Computed values

When NbS2F2 (No. 2) (pressure: 1 GPa) is calculated with r²SCAN+D3(BJ), the frequency of the lowest Γ-point optical mode (negative values denote imaginary frequencies) is 123.5 cm-1.

When Ge5STe4 (R-3m) is calculated with MACE-MPA-0 (machine-learned potential), the frequency of the lowest Γ-point optical mode (negative values denote imaginary frequencies) is -91.37 cm-1.